Task: estimate the DD-PBE0 on HSE06 geometries result for the Ba_Hf-Ta_Hf associate in monoclinic HfO2 (charge -2, spin 1/2, about C1 symmetry, nucleus: Hf with 7 O at 2.04 to 2.23 Å, 3.38 Å from the atom with the most spin) (remark: hardly checked against measurements for such a metal; the isotropic part lacks core polarization).
Answer: ¹⁷⁷Hf isotropic hyperfine parameter a_iso 20.7 MHz and dipolar ¹⁷⁷Hf hyperfine coupling constant T (A∥ = a_iso + 2T) -0.37 MHz